Simulation summary

Within r2SCAN meta-GGA, MgB2S4 [#74] is found to have a ρ_calc of 2.23 g/cc, a formation energy ΔEcp relative to the most competing phases of 150 meV/atom and a crystal binding energy relative to isolated atoms of 4.39 eV atom⁻¹. Cu3CdFeGaTa2O12 [#2] was studied in r2SCAN+U, where its ρ_calc equals 7.75 g/cc and its formation energy ΔEcp relative to the most competing phases equals 62 meV/atom. TlTaS2 [#187] was studied in r2SCAN+rVV10, where its ρ_calc equals 8.55 g/cc, its formation energy ΔEcp relative to the most competing phases equals 23 meV/atom, its crystal binding energy relative to isolated atoms equals 5.22 eV atom⁻¹ and its DOS at the Fermi level equals 0.40 per eV per atom. Zr3Mo3SiC5 [#160] was studied in r2SCAN meta-GGA, where its ρ_calc equals 7.30 g/cc, its formation energy ΔEcp relative to the most competing phases equals 54 meV/atom, its crystal binding energy relative to isolated atoms equals 6.96 eV atom⁻¹ and its DOS at the Fermi level equals 0.23 per eV per atom. ClO3F [#160] was studied in r2SCAN+rVV10, where its ρ_calc equals 2.16 g/cc, its formation energy ΔEcp relative to the most competing phases equals 80 meV/atom and its crystal binding energy relative to isolated atoms equals 2.34 eV atom⁻¹. In the lab, ClO3F (tetragonal) shows a density of 2.18 g/cm³ (at liquid air temperature, X-ray diffraction). In2GaAlSiTe4 [#1] was studied in r2SCAN+rVV10, where its ρ_calc equals 5.11 g/cc, its formation energy ΔEcp relative to the most competing phases equals 35 meV/atom and its crystal binding energy relative to isolated atoms equals 3.35 eV atom⁻¹. Gd2ZnAs2O [R-3m] was studied in LAK, where its ρ_calc equals 7.07 g/cc. Within r2SCAN+rVV10, HgCdGa [#107] is found to have a ρ_calc of 9.92 g/cc, a formation energy ΔEcp relative to the most competing phases of 114 meV/atom, a crystal binding energy relative to isolated atoms of 1.59 eV atom⁻¹ and a DOS at the Fermi level of 0.37 per eV per atom. Within r2SCAN meta-GGA, Ir3ZnGa4 [P-4n2] is found to have a ρ_calc of 12.71 g/cc, a formation energy ΔEcp relative to the most competing phases of 71 meV/atom, a crystal binding energy relative to isolated atoms of 4.69 eV atom⁻¹ and a DOS at the Fermi level of 0.35 per eV per atom. Hf4ZrAl3C7 [#156] was studied in r2SCAN meta-GGA, where its ρ_calc equals 8.83 g/cc, its formation energy ΔEcp relative to the most competing phases equals 26 meV/atom, its crystal binding energy relative to isolated atoms equals 7.13 eV atom⁻¹ and its DOS at the Fermi level equals 0.08 per eV per atom. Within r2SCAN+rVV10, Cs2NaPt3IrTe6 [#166] is found to have a ρ_calc of 7.71 g/cc, a formation energy ΔEcp relative to the most competing phases of 9 meV/atom and a crystal binding energy relative to isolated atoms of 4.06 eV atom⁻¹. LaCeCuO4 [#156] was studied in r2SCAN+U, where its ρ_calc equals 5.95 g/cc and its formation energy ΔEcp relative to the most competing phases equals 23 meV/atom. MgZrSb2O8 [#71] was studied in r2SCAN meta-GGA, where its ρ_calc equals 5.72 g/cc, its formation energy ΔEcp relative to the most competing phases equals 44 meV/atom and its crystal binding energy relative to isolated atoms equals 5.29 eV atom⁻¹. GeSb2Te [#160] was studied in r2SCAN meta-GGA, where its ρ_calc equals 5.78 g/cc, its formation energy ΔEcp relative to the most competing phases equals 37 meV/atom and its crystal binding energy relative to isolated atoms equals 2.82 eV atom⁻¹. barium cerate [#62] was studied in r2SCAN meta-GGA, where its ρ_calc equals 6.30 g/cc, its formation energy ΔEcp relative to the most competing phases equals -39 meV/atom and its crystal binding energy relative to isolated atoms equals 6.33 eV atom⁻¹. In experiments on it, the density is 6.355 g/cm³ (perovskite type, X-ray cell volume). CrAl4 [#229] was studied in DFT (PBEsol), where its ρ_calc equals 2.96 g/cc and its formation energy ΔEcp relative to the most competing phases equals 149 meV/atom.